First-principles data

- a-InGaZnO4 (cooling rate 3 K/ps), Ga atom (bonded to 4 O; 2.53 Å from the defect) at interstitial H (charge -1; as a hydroxyl; nearest metals Ga at 2.4 Å, Zn at 2.5 Å, Ga at 2.5 Å, Zn at 2.7 Å and Zn at 2.8 Å): LAK on r2SCAN geometries (remark: such values missed their lab check; a learned potential made the glass; it may ionize in a larger cell; metals trap two of the electrons, and in HSE06 such forms are almost never as stable as charge +1; includes a lasting rearrangement of the glass) C_Q(⁷¹Ga) -18.1 MHz